First-principles data

With r2SCAN with a full core hole, we obtain for an O atom (of a hydroxyl; neighbours In at 2.10 Å (which has 5 O), In at 2.10 Å (6 O); H at 0.990 Å; 0.99 Å from the defect) at interstitial H (charge +1; as a hydroxyl; nearest metals Ga at 2.5 Å, In at 2.7 Å, In at 2.7 Å, In at 2.8 Å and Zn at 3.1 Å) in low-density a-InGaZnO4 (ρ = 5.53 g/cm³) (1 eV smearing, energy calibration from the experimental ZnO peak position) (remark: not checked against measurements; a learned potential made the glass) a X-ray absorption cross-section σ at O K-edge peak 1 of 2 of 0.66 Mb and a peak absorption cross section at the oxygen K edge (2nd peak out of 2) of 1.50 Mb.